Simulation summary

cyclo[C(CH₂CH₃)CH₂CH₂CH₂CH] surface species on cobalt (0001); detailed balance with unit sticking on optB88-vdW//rev-vdW-DF2 (remark: the same calculation in rev-vdW-DF2 missed its lab check on binding energies); log10 of the desorption rate constant in s⁻¹ at 200 °C 6.7; log10 of the desorption rate constant in s⁻¹ at 300 °C 8.7; log10 of the desorption rate constant in s⁻¹ at 400 °C 10.1
amorphous phase of In-Ga-Zn-O with 10:1:1 cation stoichiometry, O atom (bonded to 3 In and 1 Ga; 2.35 Å from the defect) at an O vacancy (charge 0; the missing O was bonded to 2 In and 1 Ga; nearest metals In at 1.7 Å, In at 1.8 Å, Ga at 2.2 Å, In at 3.6 Å and Zn at 3.8 Å); HSE06 on r2SCAN geometries (remark: such values missed their lab check; a learned potential made the glass; it may ionize in a larger cell); oxygen-17 quadrupolar coupling C_Q 2.78 MHz
Ru (space group P63/mmc), step along [0001] on the (10-10) surface, unreconstructed, terrace ending in a close pair of planes, one layer high, from the vicinal (4-1-30) surface with terraces 9.4 Å wide, lowest-energy edge termination in PBEsol, whose least coordinated atom is Ru with 7 neighbours; LDA on rescaled PBEsol geometries (remark: such dipoles came out smaller than the few measured ones); dipole moment per step-edge period μ_step (positive for a work function decrease) 0.222 D
Cu₂O (space group Pn-3m), pair made of Cu-site Na and H in an interstitial position, charge 0, C1 but nearly Cs symmetry, atom: the defect's H, with 3 Cu and 1 Na as neighbours; r2SCAN; highest local vibrational mode (LVM) frequency with only this atom allowed to move 1159 cm^-1; second-highest vibrational wavenumber from the single-atom partial Hessian (all other atoms frozen) 805 cm^-1; lowest vibrational wavenumber from the single-atom partial Hessian (all other atoms frozen) 744 cm^-1
Si, B in an interstitial position, charge 0, spin 1/2, about Cs symmetry, nucleus: Si with 1 B at 2.02 Å and 3 Si at 2.35 to 2.38 Å, 2.02 Å from the atom with the most spin; HSE06 (remark: this charge is never the stable one); ∫(ρ↑ − ρ↓) dV over the atom's Voronoi cell 0.012 electrons; PAW-sphere s spin population of the atom 0.002 electrons; Np↑ − Np↓ in the atom's PAW sphere -0.004 electrons; Nd↑ − Nd↓ in the atom's PAW sphere 0.005 electrons
non-polar orthorhombic (Pbcn) HfO2 with Gd on 6.25% of the cation sites, Sc on 6.25% of the cation sites and compensating vacancies on 3.12% of the O sites, stress-free, one quasi-random Hf28Gd2Sc2O62 cell; HSE06 on r2SCAN+rVV10 geometries (remark: not checked against measurements; 4f levels left out); calculated VBM–CBM gap (counting any defect levels) 5.18 eV
hydroxylated monoclinic ZrO₂(-111) with 4.5 bridging OH nm⁻², reaction butanal → butanal* (bound by its C and its O), 1.33 nm² of surface per supercell; r2SCAN+rVV10; dTS(C–O) of the bond formed in the reaction 1.89 angstrom; dTS(O–Zr) of the bond formed in the reaction 2.26 angstrom; lower limit of the transition-state imaginary frequency 127 cm^-1
aqueous cleavage of the Si-Si bond of SiH2(OH)-SiH2PH2 (a cluster model of phosphorus-doped silicon) by F⁻, 3 additional explicit H₂O, etchant at 1 mol L⁻¹, associative reaction path; PBE0-D3(BJ)/SMD//B3LYP-D4 (remark: this method missed its lab check; the change with temperature is unreliable); decadic logarithm of the Eyring–Polanyi rate per bond in s⁻¹ at 80 °C with etchant at 1 mol dm⁻³ 3.2
gas-phase ion-pair dissociation e⁻ + IrH(CO)₃ → Ir(CO)₃⁺ + H⁻ + e⁻; CCSD(T)//ωB97X-D3(BJ) (remark: not checked against measurements); 0 K thermochemical threshold energy 10.27 eV
OH-covered amorphous SiO₂ (4.1 nm⁻²), etch step (*O)3SiF + H2O(g) → (*O)2SiF(OH) + *OH (H2O breaking the Si-O back bond), Si site, starting bonds (Å): F 1.58, O 1.60, O 1.61, O 1.64, cell 1.45 nm²; transition-state theory on rev-vdW-DF2//r2SCAN+rVV10 (remark: r2SCAN+rVV10 missed its lab check on barriers; a higher saddle may lie on the way; one patch of a glass that a learned potential made; one site of one small amorphous model; the reference surface relaxed to a lower form; the surface is metastable, as it has a lower form); base-10 logarithm of the forward rate per unoccupied site in s⁻¹, from the gas at 1 Torr, 25 °C -8.6; base-10 logarithm of the forward rate per unoccupied site in s⁻¹, from the gas at 1 Torr, 250 °C -4.4; base-10 logarithm of the forward rate per unoccupied site in s⁻¹, from the gas at 1 Torr, 600 °C -2.0; log10 of the unimolecular rate constant in s⁻¹ at 25 °C, adsorbed state to transition state -7.4; log10 of the unimolecular rate constant in s⁻¹ at 250 °C, adsorbed state to transition state 0.8; log10 of the unimolecular rate constant in s⁻¹ at 600 °C, adsorbed state to transition state 5.2
the gas-phase reaction Ir(allyl)(CO)3 → Ir(allyl)(CO)2 + CO; CCSD(T)//PBE0-D3(BJ) (remark: not checked against measurements); bond dissociation enthalpy (BDE) at 298 K 61.7 kJ mol⁻¹
gas-phase reaction BiBr3 → BiBr2 + Br; a collision-limit estimate on ωB97M-V//PBE0-D3(BJ) (remark: not checked against measurements); log10 of an upper bound on the high-pressure rate constant in s⁻¹ at 200 °C -8.5; log10 of an upper bound on the high-pressure rate constant in s⁻¹ at 300 °C -4.0; log10 of an upper bound on the high-pressure rate constant in s⁻¹ at 400 °C -0.9